First-principles data

| crystal | space group | system | functional | result |
|---|---|---|---|---|
| Ba-Sr-Bi compound Ba<sub>3</sub>SrBi<sub>2</sub> | #71 | - | DFT (PBE) | lattice parameter along the a axis 5.314 Å; unit cell dimension b 5.353 Å; cell length c 18.99 Å; density 5.640 g/cc; mean distance to the closest neighbouring atom 3.621 Å; mean Bi–neighbor distance (9 nearest neighbors) 3.750 Å |
| Mg<sub>3</sub>Sb<sub>2</sub>As<sub>4</sub> | #215 | - | r2SCAN+SOC | density of states within about 0.4 eV of the Fermi energy 0.233 states/eV per atom |
| Cr<sub>2</sub>Se<sub>2</sub>Te | - | atomically thin sheet, bilayer, 180° twist, Te on top of Cr | HSE06 hybrid DFT | net spin moment 1.20 μB/atom |
| Sc2AlInN4 | I-4m2 | 1 + 1 superlattice | SevenNet-0+D3(BJ) (machine-learned potential) | highest zone-center phonon frequency of the computed cell 598.5 cm-1 |